## Nd2MnTe7 [Cmcm]
r²SCAN+rVV10 results
density: 6.51 g/cm³
energy above competing phases: 6 meV/atom
states at Fermi level: 0.16 per eV per atom

## 10H-SiC [P3m1]
r2SCAN meta-GGA results
density: 3.22 g/cm³
energy above competing phases: -299 meV/atom
cohesive energy: 6.44 eV/atom
observed: SiC (mixed 4H and 6H, P63mc): density = 3.21 g/cm³ (ceramic, sintered with 1.5 wt% C added, about 0.6 wt% O in powder); SiC (phase not stated): cohesive energy = 1180 kJ/mol, or 6.115 eV per atom

## BaLaO2 [R-3m]
r2SCAN meta-GGA results
density: 6.75 g/cm³
energy above competing phases: 61 meV/atom
cohesive energy: 5.85 eV/atom
states at Fermi level: 0.34 per eV per atom

## Ag2ZnSiO4 [C2221]
r2SCAN meta-GGA results
density: 5.85 g/cm³
energy above competing phases: 26 meV/atom
cohesive energy: 4.50 eV/atom

## ScCoB4 [Pbam]
r2SCAN meta-GGA results
density: 4.76 g/cm³
cohesive energy: 6.24 eV/atom
states at Fermi level: 0.309 per eV per atom

## Fe11Co12B6 [Fm-3m]
r2SCAN meta-GGA results
density: 7.94 g/cm³
energy above competing phases: 151 meV/atom
cohesive energy: 5.08 eV/atom
states at Fermi level: 0.90 per eV per atom

## CaAlB3O7 [Cmme]
r2SCAN meta-GGA results
density: 3.45 g/cm³
energy above competing phases: -5 meV/atom
cohesive energy: 6.63 eV/atom
observed: density = 3.44 g/cm³ (johachidolite)

## NaCa2N [P-3m1]
r²SCAN+rVV10 results
density: 1.83 g/cm³
energy above competing phases: 12 meV/atom
cohesive energy: 3.28 eV/atom
states at Fermi level: 0.32 per eV per atom

## AgGa3 [P4/mmm]
r²SCAN+rVV10 results
density: 7.73 g/cm³
cohesive energy: 2.97 eV/atom
states at Fermi level: 0.31 per eV per atom

## IrSbTe [P2_13]
r2SCAN meta-GGA results
density: 10.94 g/cm³
energy above competing phases: -89 meV/atom
cohesive energy: 4.46 eV/atom
observed: density = 11.2 g/cm³ (pyrite type, 298 K, ordered, X-ray density)

## ordered Hf2BeGe0.5Si0.5Te [Pmm2]
r²SCAN+rVV10 results
density: 10.09 g/cm³
energy above competing phases: 7 meV/atom
cohesive energy: 5.59 eV/atom
states at Fermi level: 0.16 per eV per atom

## MgNb3O8 [P1]
r2SCAN meta-GGA results
density: 5.22 g/cm³
energy above competing phases: 35 meV/atom
cohesive energy: 6.53 eV/atom